DFT results

Crystal; Space group; Case; Functional; Remark; Specific surface energy [J m-2]
BaSn2Te3; P-1; (010) surface, 14.0 Å film; HSE; doubtful: it includes the strain energy of another functional's geometry; 0.21
As2CaPd (001); Cmcm; film 9.3 angstroms in thickness; PET-OMat-S (machine-learned potential); -; 0.54